Calculated properties

With r2SCAN+rVV10, we obtain for trigonal TiSe₂ (0001) on fluorite CaF₂ (111) a shortest nearest-neighbor distance across the interface of 2.98 Å and a potential step due to the interface dipole of -0.0607 eV.

With r2SCAN+rVV10 with HSE06 band edges, we obtain for rhombohedral ZnSnF₆ (01-12) with a tetragonal Ta₂Ni (110) overlayer (remark: this method failed a lab check: a barrier's change between two metals on one substrate) an electron injection barrier of 0.455 eV and a hole injection barrier of 5.87 eV.